Calculated properties

| Crystal | System | Functional | Remark | Result |
|---|---|---|---|---|
| 2×1 reconstruction of the clean Si(001) surface | reaction SiHCl3(g) → SiCl3* + H* (dissociative adsorption) at the two atoms of one dimer (bare Si and bare Si), lateral cell area of 2.36 nm² | rev-vdW-DF2//r²SCAN+rVV10 | r2SCAN+rVV10 missed its lab check on barriers | activation energy from the adsorbed state 0.35 eV; transition-state energy relative to the separated reactants -0.04 eV; reverse reaction barrier 2.25 eV; max(Ej − Ei) over all states i and later states j of the reaction path 0.35 eV |
| clean AlN(000-1)-2×2 with Al adatoms | reaction H2O(g) → OH* + H* (dissociative adsorption; OH goes to the Al adatom and H to the N rest atom) at an adatom and the nearest rest atom (bare Al and bare N), 1.00 nm² cell | r²SCAN+rVV10 | this method missed its lab check on barriers | activation energy from the adsorbed state 0.05 eV; transition-state energy relative to the separated reactants -1.46 eV; reverse reaction barrier 2.33 eV; max(Ej − Ei) over all states i and later states j of the reaction path 0.05 eV |
| amorphous SiO2 slab carrying 4.1 F atoms per nm² of surface | etch step (*O)2SiF2 + COF2(g) → (*O)SiF3 + *OCOF (COF2 breaking the Si-O back bond), central Si with r(Si–F) = 1.56, 1.58 Å and r(Si–O) = 1.60, 1.61 Å before reaction, scissile bond 1.61 Å, A_cell = 1.45 nm² | r²SCAN+rVV10 | this method missed its lab check on barriers; one patch of a glass that a learned potential made; one site of one small amorphous model; the surface is metastable, as it has a lower form | activation energy from the adsorbed state 1.69 eV; transition-state energy relative to the separated reactants 1.32 eV; activation energy of the reverse reaction 1.54 eV; overall forward barrier (maximum energy rise between any two states in reaction order) 1.69 eV |
| a-Al2O3 | reaction Al-O + H2 → Al-H + H-O of one molecule with one Al-O bond, one bond chosen as representative, 1.79 Å long, coordination 5 O at the attacked Al and 3 Al at the leaving O, angles to the bond at that O 121° and 129° | r²SCAN on r²SCAN+rVV10 geometries | barely checked against measurements; a learned potential made the glass; probably about 0.2 eV too low, to judge by coupled cluster on molecules; the search is unsure in glasses with a metal; includes the molecule's move from another atom, where it may react more easily; the attacked bond doesn't fully break; a higher saddle may lie on the way | ETS − E(lowest state of the molecule beside the bond) 1.65 eV |
| Si0.5Ge0.5(100)-(2×1), with one Cl on each dimer atom | etch step (*Ge)(*GeCl)(*Si)SiCl + HCl(g) → (*Ge)(*Si)SiCl2 + *GeHCl (HCl breaking the Si-Ge dimer bond), A = 1.22 nm² per surface cell | HSE06-D3(BJ)//r²SCAN+rVV10 | r2SCAN+rVV10 missed its lab check on barriers; one random arrangement of the alloy | activation energy from the adsorbed state 1.75 eV; transition-state energy relative to the separated reactants 1.57 eV; Ea,rev 1.70 eV; largest cumulative energy rise between any state and a later one on the reaction pathway 1.75 eV |
| amorphous Si3N4 surface terminated with 4.3 NH2 and 4.3 NH per nm² | etch step (*N)3Si(NH2) + HF(g) + H2O(g) → (*N)3SiF + H2O(g) + NH3(g) (HF replacing NH2, with H2O as the proton's relay), reaction site: Si, initial bonds to N: 1.73, 1.73, 1.79 and 1.79 Å, bond broken: 1.73 Å, cell area: 1.16 nm² | RPBE//r²SCAN+rVV10 | r2SCAN+rVV10 missed its lab check on barriers; a higher saddle may lie on the way; its edge-sharing tetrahedra may be unusually reactive; one patch of a glass that a learned potential made; one site of one small amorphous model; the saddle covers only a later part of the step; the surface is metastable, as it has a lower form | activation energy from the adsorbed state 1.21 eV; transition-state energy relative to the separated reactants 0.20 eV |
| bare TiN(100) slab | reaction ethanedithiol → C2H5S2* + H* (by S-H scission, with the H going to the surface's N; ethanedithiol = 1,2-ethanedithiol), slab cell with a surface area of 1.16 nm² | r²SCAN+rVV10 | this method missed its lab check on barriers; its electronic state is in doubt | activation barrier from the adsorbed state 0.16 eV |
| hydrogen-passivated Ge(100)-2×1 surface with one hydrogen atom on each dimer atom | etch step (*Ge)2(*GeH)GeF + H2O(g) → (*Ge)2GeF(OH) + *GeH2 (H2O breaking the Ge-Ge dimer bond), 1.28 nm² slab model | rev-vdW-DF2//r²SCAN+rVV10 | r2SCAN+rVV10 missed its lab check on barriers | activation energy from the adsorbed state 0.95 eV; transition-state energy relative to the separated reactants 0.62 eV; activation energy of the reverse reaction 0.81 eV |